[HSE06 ΔSCF on r²SCAN+rVV10 geometries] bare β-Si3N4(0001), N atom (in C10H29N5Ta; bonded to 2 C and Ta, and to Si of the surface; N-C 1.48 to 1.49 Å, N-Ta 2.58 Å, N-surface Si 1.80 Å) of reacted Ta(NMe2)5 (split into C8H23N4Ta (on N and Si), H (on N) and C2H6N (on Si)), coverage 0.67 per nm² (remark: its lab check passed, but had no case like this; the surface is metastable, as it has a lower form; other products may be lower): core-level N 1s binding energy (from the vacuum level of the adsorbate-free surface, calibrated to one measured line) = 404.95 eV, core-level N 1s binding-energy shift (relative to the substrate's own line) = 2.29 eV